Simulation summary

r2SCAN gives the (1 1 0) surface of monoclinic Cu2 Hg1 S2 Se2 Sn1 [C2, monoclinic] a surface energy of 0.40 J/m2.